{"formula": "(10-11)-oriented Ti2Se3 surface", "sg": "R-3c", "case": "thickness t = 10.3 Å", "xc": "r2SCAN", "surface energy [J/m2]": 0.80}